| formula | space group | method | result |
|---|---|---|---|
| Hf2AuZn | P4/mmm | r²SCAN | sizes of spin moments (with spin-orbit coupling, Hf) 0.35 μB; net spin moment (with spin-orbit coupling) 1.17 μB per formula unit |
| Na4IrO5 | P-1 | r²SCAN | sizes of spin moments (with spin-orbit coupling, Ir) 1.02 μB |
| NaPtUSe3 | Cmcm | r²SCAN | sizes of spin moments (with spin-orbit coupling, U) 1.68 μB |
| Pu2Ti2O7 | C2/m | r2SCAN+U | sizes of spin moments (with spin-orbit coupling, Pu) 4.21 μB |
| Rb2PaBr4Cl2 | C2/m | r2SCAN+rVV10 | sizes of spin moments (with spin-orbit coupling, Pa) 0.85 μB; net spin moment (with spin-orbit coupling) 0.94 μB per formula unit |
| Na3Bi2PuS6 | C2/m | r²SCAN | sizes of spin moments (with spin-orbit coupling, Pu) 4.56 μB |
| NaPu2Br6 | R3 | r2SCAN+rVV10 | sizes of spin moments (with spin-orbit coupling, Pu) 5.01 μB; net spin moment (with spin-orbit coupling) 10.74 μB per formula unit |
| Na3Pu2HfSe6 | C2/m | r2SCAN+rVV10 | sizes of spin moments (with spin-orbit coupling, Pu) 4.82 μB; sizes of spin moments (with spin-orbit coupling, Hf) 0.18 μB; net spin moment (with spin-orbit coupling) 10.68 μB per formula unit |
| NbFe4Sn | F-43m | r²SCAN | sizes of spin moments (with spin-orbit coupling, Nb) 1.00 μB; sizes of spin moments (with spin-orbit coupling, Fe) 2.66 μB; net spin moment (with spin-orbit coupling) 8.91 μB per formula unit |
| Tl2InCrBr6 | P21/c | r2SCAN+U+rVV10 | sizes of spin moments (with spin-orbit coupling, Cr) 3.07 μB |
| MnPtCuGa | F-43m | r²SCAN | sizes of spin moments (with spin-orbit coupling, Mn) 3.90 μB; net spin moment (with spin-orbit coupling) 4.07 μB per formula unit |
| In2CrPuO8 | Cmmm | r2SCAN+U | sizes of spin moments (with spin-orbit coupling, Cr) 1.73 μB; sizes of spin moments (with spin-orbit coupling, Pu) 2.17 μB; net spin moment (with spin-orbit coupling) 3.90 μB per formula unit |
| KEuZnTe3 | Cmcm | r2SCAN+rVV10 | sizes of spin moments (with spin-orbit coupling, Eu) 6.56 μB |
| Hf5FeRh4 | P4/mmm | r²SCAN | sizes of spin moments (with spin-orbit coupling, Fe) 1.75 μB |
| RbKReF6 | P-31c | r²SCAN | sizes of spin moments (with spin-orbit coupling, Re) 1.45 μB; net spin moment (with spin-orbit coupling) 2.94 μB per formula unit |
| Ra2SrIrO6 | Fm-3m | r²SCAN | sizes of spin moments (with spin-orbit coupling, Ir) 1.10 μB; sizes of spin moments (with spin-orbit coupling, O) 0.15 μB |
| Cu3Ti2Ta2O12 | C2/m | r2SCAN+U | sizes of spin moments (with spin-orbit coupling, Cu) 0.69 μB |
| Fe2CoPt8 | C2/m | r²SCAN | sizes of spin moments (with spin-orbit coupling, Fe) 3.42 μB; sizes of spin moments (with spin-orbit coupling, Co) 2.24 μB; sizes of spin moments (with spin-orbit coupling, Pt) 0.32 μB; net spin moment (with spin-orbit coupling) 11.22 μB per formula unit |
| TiCoIr6 | P4/mmm | r²SCAN | sizes of spin moments (with spin-orbit coupling, Co) 2.18 μB |
| KCaNpBr6 | P-31c | r2SCAN+rVV10 | sizes of spin moments (with spin-orbit coupling, Np) 3.63 μB |
| HfMnFe | Imma | r²SCAN | sizes of spin moments (with spin-orbit coupling, Hf) 0.62 μB; sizes of spin moments (with spin-orbit coupling, Mn) 2.55 μB; sizes of spin moments (with spin-orbit coupling, Fe) 2.06 μB; net spin moment (with spin-orbit coupling) 3.38 μB per formula unit |
| Fe7Ir | I4/mmm | r²SCAN | sizes of spin moments (with spin-orbit coupling, Ir) 0.72 μB; net spin moment (with spin-orbit coupling) 19.93 μB per formula unit |
| AmSF | P4/nmm | r²SCAN | sizes of spin moments (with spin-orbit coupling, Am) 5.49 μB; sizes of spin moments (with spin-orbit coupling, S) 0.14 μB; net spin moment (with spin-orbit coupling) 5.84 μB per formula unit |
| U2NpO6 | P-3m1 | r2SCAN+U | sizes of spin moments (with spin-orbit coupling, U) 1.60 μB; sizes of spin moments (with spin-orbit coupling, Np) 2.59 μB; net spin moment (with spin-orbit coupling) 6.65 μB per formula unit |